DFT results

Calculations on Sr2MgCu4Sn3 (P-4m2) with r²SCAN yield an ε_2 at 3 eV excluding the intraband (Drude) term of 8.8 and an ε_2 at 5 eV excluding the intraband (Drude) term of 5.3.